| formula | space group | method | result |
|---|---|---|---|
| Mn₆CoPt intermetallic | P4/mmm | r²SCAN | log moment slope with log volume 0.70; hydrostatic bulk modulus 122 GPa |
| HfNiPd intermetallic | Amm2 | r²SCAN | states at the Fermi level 0.43 per eV per atom |